Compound; Space group; Case; Functional; Remark; Result
V₂Ni; Fm3̄m, No. 225; -; PET-OMat-S (machine-learned potential); -; "elastic constant C11 150.3 GPa; elastic constant C12 135.6 GPa; elastic constant C44 -5.30 GPa"
AuCrS₂; R3̄m, No. 166; -; GGA-PBE; doubtful: it includes the strain energy of another functional's geometry; formation energy -0.52 eV per atom
InGaCdO₄; R3m, No. 160; on the lattice of InGaZnO4; GGA-PBE; -; calculated smallest direct gap 0.917 eV
In₂SeS; -; two-dimensional crystal; GGA-PBEsol; without LO-TO splitting; highest zone-center phonon 276 cm⁻¹